Simulation summary

DFT-PBEsol predicts that an AlGa4N3P2(11-20) slab [R3m, No. 160] (6.8 Å film) has a surface energy of 0.66 J/m2.
Experimentally, the (110) surface of GaP (F-43m) has a surface energy of 0.94 J/m² ((110) face, fracture energy, fracture experiments). PBEsol+D3 gives the (110) surface of zinc-blende GaP [F-43m] (9.6 Å film) a surface energy of 1.05 J/m2.
PET-OMat-S (machine-learned potential) predicts that a CrTi2N3(010) slab [Immm, No. 71] (6.3 Å film) has a surface energy of 0.91 J/m2.
WC gives a rock-salt TiN(110) slab (7.5 Å film) (remark: doubtful: it includes the strain energy of another functional's geometry) a surface energy of 2.98 J/m2.
DFT-PBE gives a D022 Ga3Nb(100) slab (3.8 Å film) a surface energy of 1.55 J/m2.
PET-OMat-S (machine-learned potential) gives the (100) surface of HfVO4 [Cmmm] (13.1 Å film) a surface energy of 0.69 J/m2.
DFT-PBEsol gives a lithium niobate-type ZnGeO3(11-20) slab (5.0 Å film) a surface energy of 1.09 J/m2.
DFT-PBEsol predicts that a Fe3Mn2(001) slab [C2/m, No. 12] (8.8 Å film) has a surface energy of 3.07 J/m2.
DFT (LDA) gives a K2S(111) slab [Fm-3m, No. 225] (8.5 Å film) (remark: doubtful: it includes the strain energy of another functional's geometry) a surface energy of 0.25 J/m2.
DFT (LDA) predicts that an IrSbS(100) slab [Pmn21, No. 31] (11.5 Å film) has a surface energy of 1.73 J/m2.
DFT-PBE gives a MoWSi4(110) slab [P4/mmm, No. 123] (4.5 Å film) (remark: doubtful: it includes the strain energy of another functional's geometry) a surface energy of 2.16 J/m2.
MACE-MPA-0 (machine-learned potential) predicts that an Ag2BaS2(11-20) slab [P-3m1, No. 164] (4.3 Å film) has a surface energy of 0.35 J/m2.